crystal & space group & case & theory & result \\
\hline
SrPuCl4 & C2/c, no. 15 & - & r2SCAN+U & EFG tensor eigenvalue Vzz for Sr 2.83 ×10²¹ V/m²; electric field gradient asymmetry η at the strontium nucleus 0.24; abs(CQ) for Sr 20.9 MHz; Sr NQR frequency ν_NQR (highest line) 3.46 MHz \\
Cm4TiO4Se4 & C2/m, no. 12 & - & DFT (r2SCAN) & minimum titanium–oxygen bond distance d_min 1.90 angstrom; nearest-neighbour distance d(Cm–O) 2.30 angstrom; minimum titanium–selenium bond distance d_min 2.65 angstrom; nearest-neighbour distance d(Cm–Se) 3.06 angstrom \\
CaIrSi2 & Cmcm, no. 63 & - & DFT (r2SCAN) & Bader partial charge averaged over Ca sites 1.39 e; Bader partial charge averaged over Ir sites -2.28 e; Bader partial charge averaged over Si sites 0.45 e \\
Cs2SnI4Br2 & C2/m & - & r2SCAN+rVV10 shifted to the HSE06 gap & calculated excess of the optical onset over the energy gap 0.58 eV; direct absorption onset at α = 10 μm⁻¹ 4.84 eV; direct absorption coefficient at 589 nm 5.1 per μm; η_max of an ideal 0.5 μm thick solar cell (direct transitions only) 16.7 % \\
Sr5Rh2Bi & I4/mcm, no. 140 & - & DFT (r2SCAN) & reflection dip wavelength λ_dip 660 nm; reflectance at the local minimum of the reflection spectrum 39 % \\
Ca8As5Cl & I-4, no. 82 & - & hybrid DFT (HSE06) & calculated E_gap 2.03 eV \\
BaPd2Sb2 & I4/mmm, no. 139 & - & r2SCAN+rVV10 & EFG tensor eigenvalue Vzz for Ba 1.73 ×10²¹ V/m²; electric field gradient asymmetry η at the barium nucleus 0.00; abs(CQ) for Ba 9.86 MHz; Ba NQR frequency ν_NQR (highest line) 4.93 MHz \\
Sr3SiH2 & Cmcm, no. 63 & - & r2SCAN+rVV10 shifted to the HSE06 gap & static index of refraction (electronic only) 3.20; electronic contribution to the dielectric constant 10.2; refractive index n (λ = 589 nm) 3.46; optical anisotropy Δn in the long-wavelength limit 0.165; optical anisotropy Δn (589 nm) 1.763; direct absorption onset at α = 1 μm⁻¹ 0.92 eV \\
BaRhF6 & R-3m, no. 166 & - & DFT (r2SCAN) & Bader partial charge averaged over Ba sites 1.79 e; Bader partial charge averaged over Rh sites 2.02 e; Bader partial charge averaged over F sites -0.63 e \\
K3In2Sb3 & Cmcm, no. 63 & 121Sb Mössbauer effect & r2SCAN+rVV10 & average Mössbauer isomer shift (IS) referenced to InSb -0.10 mm/s \\
Tl3Ac2NpS6 & C2/m, no. 12 & - & r2SCAN+rVV10 & heat of formation -1.64 eV/atom \\
Ru5AlSi4 & P4/mmm, no. 123 & - & DFT (r2SCAN) & mean Ru Bader volume 16.4 Å³; mean Al Bader volume 4.8 Å³; mean Si Bader volume 9.5 Å³ \\
Sm2Bi2Ti3O12 & I4/mmm & - & DFT (r2SCAN) & EFG tensor eigenvalue Vzz for Bi -27.0 ×10²¹ V/m²; electric field gradient asymmetry η at the bismuth nucleus 0.00; abs(CQ) for Bi 275 MHz; Bi NQR frequency ν_NQR (highest line) 45.8 MHz \\
C13H15AlN2 & P-1, no. 2 & - & r2SCAN+rVV10 & minimum hydrogen–carbon bond distance d_min 1.08 angstrom; minimum nitrogen–carbon bond distance d_min 1.35 angstrom; minimum nitrogen–aluminum bond distance d_min 1.91 angstrom \\
NaFeW2O8 & P2/c, no. 13 & - & r2SCAN+U & hole effective mass along c 2.2 m_0; hole effective mass along b 11 m_0 \\
BaTeSe2 & C222, no. 21 & - & r2SCAN+rVV10 & mean Ba Bader volume 27.8 Å³; mean Te Bader volume 39.0 Å³; mean Se Bader volume 34.8 Å³ \\